First-principles data

Ba3Ca [P2/m] by DFT (r2SCAN) -> mean Bader basin volume V_Bader of Ba 56.6 Å3, mean Bader basin volume V_Bader of Ca 65.9 Å3
CaAs2S4 [P1] by r2SCAN+rVV10 -> mean net atomic charge of Ca from Bader analysis 1.55 e, mean net atomic charge of As from Bader analysis 0.84 e, mean net atomic charge of S from Bader analysis -0.81 e
YZr2 [Cmcm] by DFT (r2SCAN) -> electron occupation of the 4d subshell per yttrium atom 2.1, occupied Y 4d band center relative to the Fermi level -1.27 eV, electron occupation of the 4d subshell per zirconium atom 3.1, occupied Zr 4d band center relative to the Fermi level -1.19 eV
KCu2H3P2O8F2 [C2/m] by DFT (r2SCAN) -> E_above_hull 5 meV atom⁻¹, atomization energy per atom 4.43 eV atom⁻¹, density ρ 3.32 g cm⁻³